Computed values

| Formula | Symmetry | Case | Theory | Remark | Result |
|---|---|---|---|---|---|
| Sc2PdAg | P4/mmm | - | vdW-DF-cx | - | DOS within ~0.2 eV of E_F 0.838 states/eV per atom; Fermi velocity averaged over the Fermi surface 4.555 10⁵ m/s |
| In3AlP3As | Cm | - | PET-OMat-S+D3(BJ) (machine-learned potential) | - | lowest zone-center optical phonon frequency (negative if imaginary) 43.94 cm⁻¹ |
| Ca2RuIrGaSi | Pmm2 | applied [010]–[100] shear of +4.5% | PBEsol | - | lowest zone-center optical phonon frequency (negative if imaginary) 122.8 cm⁻¹ |
| In2AlNAs2 | P3m1 | - | LDA | without LO-TO splitting | ω_max(Γ) 678 cm⁻¹ |
| LuCuO2 | R-3m | - | BLYP | - | G_VRH 38.22 GPa; Young's modulus (Voigt–Reuss–Hill average) 102.9 GPa; elastic stiffness c11 171.1 GPa; elastic stiffness c12 52.67 GPa; elastic stiffness c13 79.30 GPa |
| Zn2ScSn | P4/mmm | - | r2SCAN | - | DOS within ~0.2 eV of E_F 0.273 states/eV per atom; Fermi velocity averaged over the Fermi surface 8.764 10⁵ m/s; directionally averaged bare plasma frequency 5.576 eV; free-carrier plasma energy in the ab plane 5.654 eV; unscreened plasma frequency along c 5.416 eV; direction-averaged ρλ 14.63 10⁻¹⁶ Ω m² |
| Cd2HgZnS4 | P-4m2 | - | PBE0@PBE | - | computed E_g (direct) 2.420 eV |
| PtPd2In | P4/mmm | - | WC | - | DOS within ~0.2 eV of E_F 0.789 states/eV per atom; Fermi velocity averaged over the Fermi surface 3.648 10⁵ m/s |